Computed values

| Compound | Symmetry | Case | Theory | Result |
|---|---|---|---|---|
| W₂NbS₃Se₃ | P3m1 | neutral vacancy on the selenium sublattice (site 1 of 3), supercell size: 36 atoms | r²SCAN+SOC | electronic DOS in a window of about ±0.4 eV centered on the Fermi energy 0.144 states/eV per atom |
| AuMn₂N | R3̄m | neutral vacancy on the manganese sublattice, supercell size: 28 atoms | r2SCAN | electronic DOS in a window of about ±0.4 eV centered on the Fermi energy 0.522 states/eV per atom; spin polarisation near the Fermi level 8.43 %; total spin moment ms of the cell 47.74 Bohr magnetons; maximum spin magnetic moment on a single atom 3.702 Bohr magnetons |
| Ba3Sc2HfO9 | P-3m1 | - | PBEsol | electronic DOS in a window of about ±0.4 eV centered on the Fermi energy 0.806 states/eV per atom |
| CuNb2Se6 | - | sheet | BLYP | electronic DOS in a window of about ±0.4 eV centered on the Fermi energy 0.374 states/eV per atom |